Relaxed structures from a DFT study of Cl on O's site next to F on O's site in ZrO2 (P21/c); on the O site with 3 Zr at a mean 2.09 Å and the O site with 3 Zr at a mean 2.09 Å

They can include metastable forms, forms that only their symmetry keeps from distorting, and reference structures, such as a clean host or a free molecule. Many lattices were held, and may come from another functional. Learned potentials proposed many of the starting structures, and made any amorphous part.

A supercell with the defect (1 Cl, 1 F, 94 O and 48 Zr atoms, charge +1, net moment 1 μB), relaxed in HSE06:
144
Lattice="-4.2917 -10.4497 -5.2508 4.2917 -10.4497 5.2508 -11.1685 5.2249 5.2802" pbc="T T T"
Zr -3.388 -10.241 -3.721
O -4.948 -9.049 -2.711
O -4.591 -11.825 -2.504
O -4.474 -6.545 -2.503
O -7.842 -9.55 -1.876
O -2.613 -14.809 -1.814
O -2.654 -9.593 -1.818
O -2.649 -4.404 -1.79
Zr -6.063 -5.433 -1.508
Zr -6.046 -10.601 -1.44
Zr -3.809 -13.289 -1.102
Zr -3.803 -8.045 -1.088
Zr -8.997 -8.035 -1.049
O -7.25 -12.131 -0.871
O -2.084 -17.434 -0.778
O -2.106 -12.18 -0.799
O -12.377 -6.971 -0.791
O -2.075 -6.985 -0.822
O -7.256 -6.941 -0.783
O -0.23 -19.624 -0.105
O -5.385 -14.386 -0.137
O -0.226 -14.407 -0.103
O -5.395 -9.177 -0.099
O -0.235 -9.194 -0.122
O -10.542 -3.962 -0.11
O -5.357 -3.962 -0.097
O -0.183 -4.008 -0.149
O -10.541 -9.194 -0.029
O -4.931 -11.696 0.131
O -10.079 -6.499 0.149
O -4.919 -6.499 0.128
O -3.06 -13.94 0.8
O -8.195 -8.738 0.807
O -3.063 -8.721 0.804
O -13.368 -3.515 0.832
O -8.22 -3.514 0.808
O -3.037 -3.43 0.841
Zr -1.182 -2.625 0.993
Zr -1.238 -17.99 1.126
Zr -6.488 -12.837 1.1
Zr -1.338 -12.843 1.105
Zr -11.647 -7.631 1.139
Zr -6.498 -7.603 1.122
Zr -1.339 -7.628 1.086
Zr -11.638 -2.407 1.111
Zr -6.516 -2.407 1.103
Cl -2.347 -0.469 1.262
Zr -4.237 -15.45 1.53
Zr 0.929 -15.426 1.545
Zr 0.908 -10.242 1.533
Zr 0.976 -5.059 1.518
Zr -4.248 -5 1.539
Zr -9.405 -10.236 1.562
Zr -4.241 -10.227 1.561
Zr -9.408 -5.008 1.552
Zr -4.63 0.33 1.626
O -2.49 -16.538 1.825
O -7.674 -11.336 1.827
O -2.525 -11.338 1.839
O -2.513 -6.093 1.809
O -7.667 -0.871 1.834
O -12.857 -6.126 1.854
O -7.693 -6.12 1.852
O -5.807 -14.317 2.499
O -0.65 -14.309 2.524
O -5.81 -9.096 2.522
O -0.653 -9.1 2.499
O -10.979 -3.902 2.525
O -5.815 -3.882 2.521
O -0.609 -3.947 2.482
O -10.977 -9.116 2.56
O -0.191 -6.588 2.732
O -6.099 1.426 2.671
O -5.322 -16.987 2.756
O -10.501 -11.807 2.788
O -5.357 -11.787 2.754
O -0.188 -11.788 2.755
O -10.52 -6.58 2.774
O -5.349 -6.554 2.751
O -10.511 -1.376 2.753
O -5.393 -1.352 2.771
O -8.628 -14.786 3.438
O -3.479 -14.782 3.428
O -3.483 -9.558 3.44
O -3.482 -4.325 3.425
O -8.642 -9.564 3.454
O 1.636 -9.592 3.516
O -8.644 -4.342 3.45
O -8.71 0.819 3.477
Zr -6.911 -15.895 3.734
Zr -6.924 -10.67 3.742
Zr -1.773 -10.682 3.735
Zr -6.925 -5.447 3.745
Zr -1.784 -5.441 3.727
Zr -12.064 -0.254 3.713
Zr -12.06 -10.671 3.771
Zr -12.082 -5.45 3.753
Zr -6.957 -0.226 3.789
Zr 0.492 -13.27 4.145
Zr 0.446 -8.011 4.09
Zr -9.789 2.399 4.134
Zr -9.816 -13.303 4.171
Zr -4.686 -13.282 4.154
Zr -9.83 -8.055 4.185
Zr -4.68 -8.055 4.17
Zr -9.836 -2.847 4.184
Zr -4.69 -2.827 4.16
O 2.325 -12.373 4.275
O -8.111 -12.184 4.468
O -2.987 -12.18 4.454
O -8.112 -6.951 4.474
O -2.972 -6.924 4.456
O -8.137 -1.746 4.503
O -6.251 -9.179 5.142
O -1.122 -9.132 5.108
O -6.247 -3.957 5.153
O -0.618 -6.473 5.349
O -10.923 -11.705 5.42
O -5.788 -11.721 5.382
O -0.699 -11.699 5.371
O -10.945 -6.494 5.406
O -5.781 -6.488 5.381
O -10.936 -1.287 5.393
O -5.79 -1.281 5.406
O -10.891 3.923 5.38
O -3.909 -3.483 6.041
O -9.074 -8.696 6.101
O -3.929 -8.718 6.066
O -9.089 -3.496 6.112
O -9.077 1.722 6.082
F 1.108 -8.476 6.158
Zr -7.344 -7.607 6.376
Zr -2.2 -7.588 6.362
Zr -7.342 -2.423 6.382
Zr -5.106 -10.231 6.783
Zr -5.101 -5.004 6.787
O -8.536 -11.338 7.085
O -8.516 -6.062 7.085
O -3.377 -6.081 7.088
O -8.518 -0.91 7.127
O -6.685 -9.109 7.762
O -6.671 -3.899 7.79
O -6.191 -6.567 8
Zr -7.786 -5.468 9.006
